Simulation summary

[r²SCAN] Ta6Zn2GaAl3 in C2: avg. distance from Zn to its 11 NNs = 2.786 Å, avg. distance from Ga to its 11 NNs = 2.797 Å